First-principles data

[rev-vdW-DF2//r2SCAN+rVV10] hydroxylated α-Al2O3(1-102), with 4.1 terminal OH and 4.1 bridging OH per nm², after replacing 5.8 OH per nm² by Cl, reaction OH(surface) + HCl(g) → Cl(surface) + H2O(g), 1.22 nm² surface cell (remark: not checked against measurements; a rebuilt layer, which a real surface needn't reach; the starting surface has a lower form): mean reaction energy between 2.5 nm⁻² and this coverage = 0.35 eV
[B3LYP-D4/C-PCM] fourth transition state in the aqueous cleavage of the Si-C bond of SiF3-CH2SiH3 (a cluster model of SiC or SiCO) by NH2O⁻, 3 further explicit waters, etchant at 1 mol/L, associative path; at this point: H transfer: Si-C bond distance (bond to the leaving group) = 1.933 Å, imaginary frequency magnitude = 156 cm-1
[r2SCAN] Ta diffusion along the Σ5(310)[001] symmetric tilt GB in bcc Mo (remark: this method missed its lab check): Ta_Mo–V_Mo pair migration barrier along [001] = 1.88 eV, Ta_Mo–V_Mo pair migration barrier along [1-30] = 1.88 eV
[PBEsol ΔSCF on HSE06 geometries] bilayer of a-Al2O3 on top of a-SiO2, Al atom (bonded to 5 O at 1.81 to 2.01 Å; 4.0 Å from the defect's centre; at the interface) at an O vacancy with added 2 H (charge +4; 1.4 Å into the amorphous Al2O3 from the interface) in a stack (remark: atoms' shifts narrowly missed their lab check; one small model of the interface; includes a wider rearrangement of the stack; an unsure alignment; the passivant doesn't stay bonded at the defect; the frozen core made Al's shifts 12% off in test molecules): Al 2p core-electron binding energy shift (ΔCEBE), zeroed at the interior average of the amorphous Al2O3 film without the defect = 2.97 eV, Al 2p initial-state shift with respect to the average binding energy in the interior of the amorphous Al2O3 without the defect = 2.92 eV, Al 2p final-state shift, referenced to the mean peak position in the interior of the pristine amorphous Al2O3 = 0.05 eV
[r2SCAN] NbSi2 [P6222], Cd migration by the vacancy mechanism, on Si's site, paired with a vacancy of Si: net Bader charge of the Cd atom in the transition state = -0.14 e, μ(Cd) at the transition state = 0 μB, relaxation volume at the saddle point = 9.1 Å^3, closest Cd-Si contact in the saddle-point configuration = 2.62 Å, closest Cd-Nb contact in the saddle-point configuration = 2.73 Å
[r2SCAN+rVV10] Cl-covered Si(001)-2×1, band of the Ge-Si stretch of Si bonded to three Cl and Ge (mixed with the symmetric Si-Cl stretch of Cl bonded to Si; skeletal bend at Si bonded to three Cl and Ge; one mode per cell) at the reacting site after the step SiCl2(g) + Cl* → SiCl3* (at a surface Ge atom next to Ge), 2.4 nm² cell (remark: the product may have lower forms): harmonic frequency = 326 cm-1
[r2SCAN+rVV10] pyridine adsorbed on AlN(10-10), with one F on each top Al and one H on each top N, coverage 1.08 per nm², intact: E_def(surface) = 0.12 eV, distortion energy of the adsorbate, E_dist,ads = 0.01 eV, interaction energy between the deformed adsorbate and the deformed surface = -0.82 eV, ΔEc,nl on adsorption (nonlocal dispersion term) = -0.25 eV
[r2SCAN] amorphous In-Ga-Zn oxide (In:Ga:Zn = 2:3:1), In atom (bonded to 6 O; 3.82 Å from the defect) at an O vacancy holding two H (charge +2; as one H on metal and a hydroxyl; the missing O was bonded to 1 In, 2 Ga and 1 Zn; nearest metals Ga at 1.8 Å, Ga at 2.3 Å, In at 2.4 Å, Zn at 2.8 Å and Ga at 3.4 Å) (remark: such values missed their lab check, which had only other elements; a learned potential made the glass): C_Q(¹¹⁵In) = 216 MHz, EFG asymmetry parameter η = 0.82
[HSE06 on r2SCAN geometries] amorphous indium gallium zinc oxide with an atomic ratio of In:Ga:Zn = 3:1:1, O atom (bonded to 2 In and 1 Ga; 3.58 Å from the defect) at an O vacancy with one H 3.6 Å away (charge -1; as H on metal; the missing O was bonded to 3 In; the metals nearest to the vacant site are Ga at 1.7 Å, In at 1.7 Å, In at 2.3 Å, In at 3.1 Å and In at 3.1 Å) (remark: such values missed their lab check; a learned potential made the glass; it may ionize in a larger cell; metals trap two of the electrons, and in HSE06 such forms are almost never as stable as charge +1): electric quadrupole coupling constant C_Q of the O-17 nucleus = 5.97 MHz
[rev-vdW-DF2] the reaction cyclo[CH2CH2CH2CH2CH2CH]* → cyclo[CH2CH2CH2CH2CHCH]* + H* on Rh(100) (remark: this method missed its lab check): intrinsic activation energy of the surface step, from the adsorbed reactant = 0.29 eV
[r2SCAN+rVV10] a (111) superlattice of perovskite BaTiO3 and BaSnO3, 2 and 2 cation planes in turn, stress-free, space group R-3m, pseudocubic axes a ≤ b ≤ c (remark: not checked against measurements; its symmetry isn't settled): lattice parameter along the a axis = 4.052 Å, b = 4.052 Å, cell parameter along the c axis = 4.052 Å, unit-cell volume per formula unit (V/Z) = 66.52 Å^3, mean angle subtended at a shared anion by adjacent octahedral cations = 179.9 deg
[LAK ΔSCF on r2SCAN geometries] amorphous In-Ga-Zn oxide (In:Ga:Zn = 2:1:2), O atom (of a hydroxyl; neighbours Ga at 1.92 Å (which has 4 O), In at 2.15 Å (6 O); H at 0.989 Å; 0.99 Å from the defect) at an O vacancy holding two H (charge +2; as one H on metal and a hydroxyl; the missing O was bonded to 1 In, 1 Ga and 1 Zn; nearest metals Ga at 1.7 Å, In at 2.3 Å, Zn at 2.4 Å, In at 3.3 Å and Zn at 3.4 Å) (remark: a learned potential made the glass; without the cell's charged background, about 0.2 eV higher per unit of positive charge): EB(O 1s) − ⟨EB(O 1s, defect-free film)⟩ = 1.82 eV